Calculated properties

compound; space group; system; method; remark; result
CsCl-type LaAg; Pm-3m; -; GGA-PBEsol; without LO-TO splitting; highest zone-center phonon frequency 103 cm-1
Cu2Ga2SO3; Cm; fixed Cu2In2SO3 cell; GW (G₀W₀@HSE06); -; calculated band gap 1.87 eV